Computed values

r²SCAN+D3(BJ)-ATM predicts that Mg$_{6}$Pd$_{5}$Sn (010) in Immm, #71 (10.0 Å film) has a γ$_{surf}$ of 1.33 J/m^2.